Computed values

compound; theory; remark; calculated insulator gap [eV]
a-Al0.6Nb0.4O1.9 deposited on 4H-SiC; dielectric-dependent PBE0; a learned potential made the glass; 6.285
a-Tm0.9Mg0.1O1.45 deposited on 4H-SiC; dielectric-dependent PBE0; "a learned potential made the glass; 4f levels left out"; 5.756
amorphous B0.9Si0.1O0.34N0.8 on 4H-SiC; dielectric-dependent PBE0; a learned potential made the glass; 6.214
a-Hf0.9Nd0.1O1.95 deposited on GaN; dielectric-dependent PBE0; "a learned potential made the glass; 4f levels left out"; 6.124
a-Ge0.7Ta0.3O2.15 deposited on Ge; dielectric-dependent PBE0; "a learned potential made the glass; this method failed its lab check"; 6.829
amorphous La0.8Nb0.2O1.7 on monolayer WS2; dielectric-dependent PBE0; "a learned potential made the glass; this method failed its lab check"; 5.429
amorphous Lu0.9Si0.1O1.55 on Ge; dielectric-dependent PBE0; "a learned potential made the glass; this method failed its lab check"; 5.879
a-Si0.6B0.4O1.8 deposited on single-layer WS2; dielectric-dependent PBE0; "a learned potential made the glass; this method failed its lab check"; 10.394
amorphous Al0.7Zr0.3O1.65 on 4H-SiC; dielectric-dependent PBE0; a learned potential made the glass; 6.869
a-Ca0.9Sc0.1O1.05 deposited on Si; dielectric-dependent PBE0; "a learned potential made the glass; this method failed its lab check"; 4.972
a-Ho0.6Sc0.4O1.5 deposited on 4H-SiC; dielectric-dependent PBE0; "a learned potential made the glass; 4f levels left out"; 5.839
a-SiO1.45N0.36 deposited on single-layer WSe2; dielectric-dependent PBE0; "a learned potential made the glass; this method failed its lab check"; 7.397
a-Ta2O5 deposited on GaSb; dielectric-dependent PBE0; "a learned potential made the glass; this method failed its lab check"; 5.679
a-Al0.5B0.5O0.33N0.78 deposited on Si; dielectric-dependent PBE0; "a learned potential made the glass; this method failed its lab check"; 5.270
a-Ti0.7La0.3O1.59N0.18 deposited on Si; dielectric-dependent PBE0; "a learned potential made the glass; this method failed its lab check"; 4.238
a-Si0.7Ti0.3O1.22N0.52 deposited on GaN; dielectric-dependent PBE0; a learned potential made the glass; 5.033
a-Ta0.9Zr0.1O2.45 deposited on 4H-SiC; dielectric-dependent PBE0; a learned potential made the glass; 5.625
a-SiO2 deposited on 3C-SiC; dielectric-dependent PBE0; "a learned potential made the glass; this method failed its lab check"; 9.830
a-Al0.9Hf0.1O1.33N0.15 deposited on GaN; dielectric-dependent PBE0; a learned potential made the glass; 6.415
a-SiO1.22N0.52 deposited on 4H-SiC; dielectric-dependent PBE0; a learned potential made the glass; 6.576
a-Ta0.8Mg0.2O1.6N0.4 deposited on GaN; dielectric-dependent PBE0; a learned potential made the glass; 4.448
a-Be0.9Si0.1O1.1 deposited on GaN; dielectric-dependent PBE0; a learned potential made the glass; 8.483
a-Sc0.7Mg0.3O1.35 deposited on GaN; dielectric-dependent PBE0; a learned potential made the glass; 5.845
a-Ga2O3 deposited on single-layer WSe2; dielectric-dependent PBE0; "a learned potential made the glass; this method failed its lab check"; 4.686
a-In0.7Lu0.3O0.91N0.39 deposited on GaN; dielectric-dependent PBE0; a learned potential made the glass; 2.001
a-B2Hf2O7 deposited on GaN; dielectric-dependent PBE0; a learned potential made the glass; 7.322
a-Sm0.8Si0.2O1.37N0.15 deposited on Ge; dielectric-dependent PBE0; "a learned potential made the glass; this method failed its lab check; 4f levels left out"; 4.813
a-Si0.7Hf0.3O2 deposited on GaAs; dielectric-dependent PBE0; "a learned potential made the glass; this method failed its lab check"; 8.446
a-Si0.7Ti0.3O2 deposited on GaN; dielectric-dependent PBE0; a learned potential made the glass; 7.212
a-Zn0.8Sr0.2O deposited on GaN; dielectric-dependent PBE0; a learned potential made the glass; 3.500
a-Y0.9Al0.1O1.5 deposited on Ge; dielectric-dependent PBE0; "a learned potential made the glass; this method failed its lab check"; 5.844
a-B2O3 deposited on 4H-SiC; dielectric-dependent PBE0; a learned potential made the glass; 10.384